Computed values

fergusonite LuNbO4 [C2/c]
functional: DFT-PBEsol
mean interatomic distance between niobium and its 4 nearest neighbouring atoms: 1.890 Å